HISS run on ordered NaCl₀.₈Br₀.₂ (space group #12), (010)-oriented surface, t_film = 6.0 Å finished: electron affinity = 1.66 eV
PBEsol run on Nb2Te3 (space group C2/m), (010) surface, 3.6 Å film finished: electron affinity = 4.50 eV
PBEsol run on CdHg4SSe4 (space group Imm2), (010) surface, 6.5 Å film finished: electron affinity = 4.63 eV
r²SCAN+D3(BJ) run on Sc₂TiO₅ (scandium titanium oxide) (space group #63), (001)-oriented surface, t_film = 15.0 Å finished: electron affinity = 4.08 eV
r2SCAN run on KLiCu₂Br₄ (potassium lithium copper bromide) (space group #23), (001)-oriented surface, t_film = 8.3 Å finished: electron affinity = 2.78 eV
r²SCAN+D3(BJ) run on SnO₂ (tin oxide) (space group #62), (001)-oriented surface, t_film = 5.6 Å finished: electron affinity = 6.21 eV [measured: SnO2 (P42/mnm): electron affinity 4.5 eV]
vdW-DF run on Tl₄ZrSe₄ (thallium zirconium selenide) (space group #12), 2D slab, 2-layer slab finished: electron affinity = 3.28 eV
HSE06@PBE run on GaAl₂As₃ (gallium aluminum arsenide) (space group #156), (11-20)-oriented surface, t_film = 6.0 Å finished: electron affinity = 4.69 eV
r2SCAN run on Sr₄SbBr₅ (space group #12), (010)-oriented surface, t_film = 4.6 Å finished: electron affinity = 2.28 eV
r2SCAN run on Cu₂MoSe₄ (copper molybdenum selenide) (space group #121), 2D slab, 3-layer slab finished: electron affinity = 4.39 eV
LDA run on HfMo₂O₈ (hafnium molybdenum oxide) (space group #164), 2D slab, 2-layer slab finished: electron affinity = 5.75 eV
r2SCAN run on Sc2O2ClBr, sheet (remark: doubtful) finished: electron affinity = 3.97 eV
r2SCAN run on Rb₂NaAs (rubidium sodium arsenide) (space group #194), (10-10)-oriented surface, t_film = 9.3 Å finished: electron affinity = 2.05 eV
PBEsol run on InCaO₂Cl (space group #12), (100)-oriented surface, t_film = 21.6 Å finished: electron affinity = 4.33 eV
PBEsol run on Zn₆Se₅Te (space group #157), (10-10)-oriented surface, t_film = 6.0 Å finished: electron affinity = 3.49 eV
r²SCAN+D3(BJ) run on TiHf₃S₂Se₆ (space group #5), 2D slab, 1 ML finished: electron affinity = 5.31 eV
MS-PBEl run on In₂Cs₂As₂O (space group #12), (110)-oriented surface, t_film = 12.1 Å finished: electron affinity = 2.00 eV
r²SCAN+rVV10 run on MgTiO₃ (magnesium titanium oxide) (space group #2), (100)-oriented surface, t_film = 10.0 Å finished: electron affinity = 1.85 eV
LDA run on KSrRhH6 (space group F-43m), (110) surface, 5.4 Å film finished: electron affinity = 1.55 eV
r²SCAN+D4 run on SrCaHgP₂ (strontium calcium mercury phosphide) (space group #36), (110)-oriented surface, t_film = 12.3 Å finished: electron affinity = 2.13 eV
SCAN run on monoclinic NbAlO₄, (110)-oriented surface, t_film = 10.7 Å finished: electron affinity = 3.50 eV
HISS run on ordered Sc₀.₅In₀.₅N (space group #156), (11-20)-oriented surface, t_film = 3.6 Å finished: electron affinity = 2.62 eV
r²SCAN+D3(BJ) run on AlGeTe₃, neutral V_Te defect in a sheet, 40-atom supercell (remark: doubtful) finished: electron affinity = 4.09 eV
BEEF-vdW run on ZnLaPO (space group #129), (100)-oriented surface, t_film = 10.0 Å finished: electron affinity = 3.03 eV
PBEsol run on Ag₃PTe₄ (space group #31), (110)-oriented surface, t_film = 11.3 Å finished: electron affinity = 4.31 eV
HISS run on BaScAuS3 (space group Cmcm), (110) surface, 3.8 Å film finished: electron affinity = 2.81 eV
r²SCAN+rVV10 run on Cd₃O₂S (space group #9), (010)-oriented surface, t_film = 5.7 Å finished: electron affinity = 4.54 eV
r2SCAN run on Ba₂HgSbBi (space group #36), (100)-oriented surface, t_film = 4.9 Å finished: electron affinity = 1.52 eV
PBEsol run on Cd3Se2Te (space group Cc), (010) surface, 7.6 Å film finished: electron affinity = 4.22 eV
r2SCAN run on Pb3CdSSe3 (space group Cm), (010) surface, 8.4 Å film finished: electron affinity = 3.21 eV
rev-vdW-DF2 run on CsPdBr₃ (cesium palladium bromide) (space group #12), (010)-oriented surface, t_film = 5.4 Å finished: electron affinity = 4.64 eV
LAK run on Tl₂O₂ClBr (space group #25), 2D slab, 3-layer slab (remark: doubtful) finished: electron affinity = 7.02 eV